Calculated properties

Crystal; Space group; Theory; Result
CuAlGeTe4; I-4; r2SCAN; "powder SHG coefficient 226 pm/V; maximum SHG coefficient d for parallel pump and harmonic polarizations 309 pm/V; nonlinear optical Miller delta δ_M 0.173 pm/V"
CaAl2As2O7; R32; r2SCAN; "powder SHG coefficient 1.19 pm/V; maximum SHG coefficient d for parallel pump and harmonic polarizations 1.73 pm/V; nonlinear optical Miller delta δ_M 0.142 pm/V"
BaGa2As2O7; R32; r2SCAN; "powder SHG coefficient 1.54 pm/V; maximum SHG coefficient d for parallel pump and harmonic polarizations 2.24 pm/V; nonlinear optical Miller delta δ_M 0.181 pm/V"
HfP2S6; R3; r2SCAN; "powder SHG coefficient 5.14 pm/V; maximum SHG coefficient d for parallel pump and harmonic polarizations 7.44 pm/V; nonlinear optical Miller delta δ_M 0.045 pm/V"
GaNbO4; C2/m; r2SCAN; "powder SHG coefficient 0.00 pm/V; maximum SHG coefficient d for parallel pump and harmonic polarizations 0.00 pm/V"
BaHfGe2O7; C2; r2SCAN; "powder SHG coefficient 0.82 pm/V; maximum SHG coefficient d for parallel pump and harmonic polarizations 1.14 pm/V; nonlinear optical Miller delta δ_M 0.053 pm/V"
La2ZnTi2O8; P-4m2; r2SCAN; "powder SHG coefficient 0.60 pm/V; maximum SHG coefficient d for parallel pump and harmonic polarizations 0.82 pm/V; nonlinear optical Miller delta δ_M 0.011 pm/V"
BaBi2Al2O7; R32; r2SCAN; "powder SHG coefficient 2.91 pm/V; maximum SHG coefficient d for parallel pump and harmonic polarizations 4.22 pm/V; nonlinear optical Miller delta δ_M 0.218 pm/V"
BiInSe3; Cmc21; r2SCAN; "powder SHG coefficient 19.4 pm/V; maximum SHG coefficient d for parallel pump and harmonic polarizations 33.2 pm/V; nonlinear optical Miller delta δ_M 0.024 pm/V"
CuAlP2Se6; R3; r2SCAN; "powder SHG coefficient 24.4 pm/V; maximum SHG coefficient d for parallel pump and harmonic polarizations 35.5 pm/V; nonlinear optical Miller delta δ_M 0.073 pm/V"
Y6ZnGe2S14; P3; r2SCAN; "powder SHG coefficient 1.42 pm/V; maximum SHG coefficient d for parallel pump and harmonic polarizations 2.02 pm/V; nonlinear optical Miller delta δ_M 0.007 pm/V"
Zn2InPN4; Pmn21; r2SCAN; "powder SHG coefficient 3.90 pm/V; maximum SHG coefficient d for parallel pump and harmonic polarizations 7.86 pm/V; nonlinear optical Miller delta δ_M 0.045 pm/V"
Ti2Sn3O10; Cmm2; r2SCAN; "powder SHG coefficient 0.12 pm/V; maximum SHG coefficient d for parallel pump and harmonic polarizations 0.21 pm/V; nonlinear optical Miller delta δ_M 0.002 pm/V"
Rb2TiSi6O15; Cc; r2SCAN; "powder SHG coefficient 0.22 pm/V; maximum SHG coefficient d for parallel pump and harmonic polarizations 0.49 pm/V; nonlinear optical Miller delta δ_M 0.049 pm/V"
Mg2AsPO7; Cm; r2SCAN; "powder SHG coefficient 0.32 pm/V; maximum SHG coefficient d for parallel pump and harmonic polarizations 0.45 pm/V; nonlinear optical Miller delta δ_M 0.055 pm/V"
LaZn2PN4; I-42m; r2SCAN; "powder SHG coefficient 7.72 pm/V; maximum SHG coefficient d for parallel pump and harmonic polarizations 10.5 pm/V; nonlinear optical Miller delta δ_M 0.052 pm/V"
β-NaFeO2-type MgSnN2; -; r2SCAN; "powder SHG coefficient 2.28 pm/V; maximum SHG coefficient d for parallel pump and harmonic polarizations 3.69 pm/V; nonlinear optical Miller delta δ_M 0.025 pm/V"
InGe2NbO8; I-4m2; r2SCAN; "powder SHG coefficient 2.24 pm/V; maximum SHG coefficient d for parallel pump and harmonic polarizations 3.06 pm/V; nonlinear optical Miller delta δ_M 0.050 pm/V"
Ga(NH3)F3; Aem2; r2SCAN; "powder SHG coefficient 0.43 pm/V; maximum SHG coefficient d for parallel pump and harmonic polarizations 0.52 pm/V; nonlinear optical Miller delta δ_M 0.202 pm/V"
Nb12MoO33; P1; r2SCAN; "powder SHG coefficient 0.61 pm/V; maximum SHG coefficient d for parallel pump and harmonic polarizations 0.88 pm/V; nonlinear optical Miller delta δ_M 0.009 pm/V"
AgAuAl2Te4; I-42m; r2SCAN; "powder SHG coefficient 48.8 pm/V; maximum SHG coefficient d for parallel pump and harmonic polarizations 66.6 pm/V; nonlinear optical Miller delta δ_M 0.100 pm/V"
ordered AgAlTe0.5S1.5; C2; r2SCAN; "powder SHG coefficient 9.71 pm/V; maximum SHG coefficient d for parallel pump and harmonic polarizations 17.3 pm/V; nonlinear optical Miller delta δ_M 0.083 pm/V"
Mg2(AsO4)F; Cc; r2SCAN; "powder SHG coefficient 0.18 pm/V; maximum SHG coefficient d for parallel pump and harmonic polarizations 0.33 pm/V; nonlinear optical Miller delta δ_M 0.041 pm/V"
ordered Mg0.5Hg0.5Te; Pmn21; r2SCAN; "powder SHG coefficient 87.0 pm/V; maximum SHG coefficient d for parallel pump and harmonic polarizations 136 pm/V; nonlinear optical Miller delta δ_M 0.272 pm/V"
SrZnOTe; P63mc; r2SCAN; "powder SHG coefficient 4.15 pm/V; maximum SHG coefficient d for parallel pump and harmonic polarizations 7.03 pm/V; nonlinear optical Miller delta δ_M 0.047 pm/V"
Ga2TiO5; P21; r2SCAN; "powder SHG coefficient 1.31 pm/V; maximum SHG coefficient d for parallel pump and harmonic polarizations 1.74 pm/V; nonlinear optical Miller delta δ_M 0.036 pm/V"
GeS2; I-42d; r2SCAN; "powder SHG coefficient 18.3 pm/V; maximum SHG coefficient d for parallel pump and harmonic polarizations 25.0 pm/V; nonlinear optical Miller delta δ_M 0.228 pm/V"
BaAgRhF6; P312; r2SCAN; "powder SHG coefficient 1.04 pm/V; maximum SHG coefficient d for parallel pump and harmonic polarizations 1.50 pm/V; nonlinear optical Miller delta δ_M 0.285 pm/V"
MgAl10O16; R3m; r2SCAN; "powder SHG coefficient 0.10 pm/V; maximum SHG coefficient d for parallel pump and harmonic polarizations 0.15 pm/V; nonlinear optical Miller delta δ_M 0.013 pm/V"
ZrNb(PO4)3; R3c; r2SCAN; "powder SHG coefficient 1.44 pm/V; maximum SHG coefficient d for parallel pump and harmonic polarizations 2.48 pm/V; nonlinear optical Miller delta δ_M 0.149 pm/V"
SrNb2V2O11; Cm; r2SCAN; "powder SHG coefficient 2.01 pm/V; maximum SHG coefficient d for parallel pump and harmonic polarizations 3.75 pm/V; nonlinear optical Miller delta δ_M 0.045 pm/V"
Cu3PSe2S2; Pmn21; r2SCAN; "powder SHG coefficient 46.6 pm/V; maximum SHG coefficient d for parallel pump and harmonic polarizations 112 pm/V; nonlinear optical Miller delta δ_M 0.060 pm/V"